DFT results

LaNd3Zr4O14 (R-3m) (-3% biaxial strain in the (11-20) plane) was studied in GGA-PBEsol, where its total magnetic moment per atom equals 0.41 μB/atom.

Sr2MnOF6 (Cc) was studied in r²SCAN, where its total magnetic moment per atom equals 0.30 μB/atom.

MnFe2 (C2/m) (-2.4% biaxial strain in the (010) plane, other dimensions held) was studied in GGA-PBEsol, where its total magnetic moment per atom equals 0.00 μB/atom.

NiAsVO5 (C2/c) was studied in r²SCAN, where its total magnetic moment per atom equals 0.50 μB/atom.